DFT results

cobalt zinc oxide (CoZnO₂) (Cm), -3% biaxial strain in the (001) plane, other dimensions held; DFT-PBEsol (remark: doubtful); density of states within about 0.4 eV of the Fermi level 0.501 states/eV per atom; energy relative to the unstrained cell 16.97 meV/atom
Zn₂SeTe (R3̄m); PW91; calculated band gap 0.0 eV [measured: ZnSe0.5Te0.5 (alloy, F-43m): band gap 2.12 eV]
L21-TiNi₂Al; MACE-MPA-0 (machine-learned potential); longitudinal speed of sound in a polycrystal 6.042 km/s; transverse speed of sound in a polycrystal 2.954 km/s; elastic Debye temperature 423.4 K [measured: Debye temperature 411 K (Heusler)]
PbB₂SnO₆ (R3̄); MACE-MPA-0 (machine-learned potential); bulk modulus 109 GPa
Ga₂TeSe (P6̄m2), at 3 GPa; PET-OMat-S+D3(BJ) (machine-learned potential); volume 25 Å³ per atom
scandium gallium carbide (ScGa₃C₃) (P6̄m2), on the lattice of ScIn3C3; PET-OMat-S (machine-learned potential) (remark: without LO-TO splitting); top optical phonon 487 cm⁻¹
Re3MoO12 (P4/mmm); PET-MAD-S 1.6 (machine-learned potential); volume 13 Å³ per atom
GeSi3 (P3m1), at 2 GPa; DFT-HSE06; calculated smallest direct gap 1.477 eV
lead ruthenium tin oxide (Pb₂RuSnO₆) (I4/m); DFT-r2SCAN; density of states within about 0.2 eV of the Fermi level 0.355 states/eV per atom; spin polarisation near the Fermi level -98.54 %; largest spin moment on one atom 1.429 μB
zinc-blende AlP, at 6 GPa; HSE06@PBE; calculated smallest direct gap 4.628 eV [measured: AlP (F-43m) at ambient pressure: smallest direct gap 3.55 eV (300 K)]
tin ruthenium selenide (SnRuSe₄) (Cmmm); DFT-PBE; energy of formation -0.1 eV per atom
HfSiC₂ (R3m); DFT-PBE (remark: doubtful); hole mass (harmonic mean over directions) 1.162 m_e